[AMSET without the carriers' screening of phonons (r²SCAN's bands fitted to HSE06's, with spin-orbit coupling)] tetragonal CdAg₂SiS₄ (I-42m): polar optical phonon (POP) fraction of intrinsic hole scattering at room temperature = 83 %, thermoelectric power factor (PF) anisotropy ratio, best/worst axis, with hole doping optimized for the best axis (AMSET, T = 300 K) = 22.5, p-type PF_max (AMSET, best axis, 300 K) = 7.0 μW/(cm K²), AMSET electrical conductivity at room temperature for a hole concentration of 10¹⁹ cm⁻³ = 15 S/cm, hole mobility at p = 10¹⁹ cm⁻³ and 300 K (AMSET) = 9 cm²/(V s)
[AMSET without the carriers' screening of phonons (r²SCAN's bands fitted to HSE06's, with spin-orbit coupling)] monoclinic Cd₂HgSe₃ (Cc): polar optical phonon (POP) fraction of intrinsic hole scattering at room temperature = 95 %, thermoelectric power factor (PF) anisotropy ratio, best/worst axis, with hole doping optimized for the best axis (AMSET, T = 300 K) = 1.0, p-type PF_max (AMSET, best axis, 300 K) = 6.2 μW/(cm K²), AMSET electrical conductivity at room temperature for a hole concentration of 10¹⁹ cm⁻³ = 36 S/cm, hole mobility at p = 10¹⁹ cm⁻³ and 300 K (AMSET) = 22 cm²/(V s)
[AMSET without the carriers' screening of phonons (r²SCAN's bands fitted to HSE06's, with spin-orbit coupling)] orthorhombic AlZnON (Pmc2₁): polar optical phonon (POP) fraction of intrinsic hole scattering at room temperature = 70 %, thermoelectric power factor (PF) anisotropy ratio, best/worst axis, with hole doping optimized for the best axis (AMSET, T = 300 K) = 135.5, p-type PF_max (AMSET, best axis, 300 K) = 16.6 μW/(cm K²), AMSET electrical conductivity at room temperature for a hole concentration of 10¹⁹ cm⁻³ = 26 S/cm, hole mobility at p = 10¹⁹ cm⁻³ and 300 K (AMSET) = 16 cm²/(V s)
[AMSET without the carriers' screening of phonons (r²SCAN's bands fitted to HSE06's, with spin-orbit coupling)] double perovskite TiMgLa₂O₆: polar optical phonon (POP) fraction of intrinsic hole scattering at room temperature = 96 %, thermoelectric power factor (PF) anisotropy ratio, best/worst axis, with hole doping optimized for the best axis (AMSET, T = 300 K) = 3.3, p-type PF_max (AMSET, best axis, 300 K) = 5.8 μW/(cm K²), AMSET electrical conductivity at room temperature for a hole concentration of 10¹⁹ cm⁻³ = 12 S/cm, hole mobility at p = 10¹⁹ cm⁻³ and 300 K (AMSET) = 8 cm²/(V s)